LDA on r²SCAN+rVV10 geometries predicts that a shorted capacitor of wurtzite Al0.67Sc0.33N (0001) between Pt(111) electrodes (8 cation planes thick, ordered alloy with zigzag chains of the rarer cation, fcc Pt strained to fit the film, abrupt single-domain model, polarized from bottom to top, with one added N atom in the layer of cation plane 7 from the bottom, one per 55 Å², neutral cell) (remark: not checked against measurements) has an E_f of the added N vs. N₂ at 0 K (uncorrected) of 2.13 eV.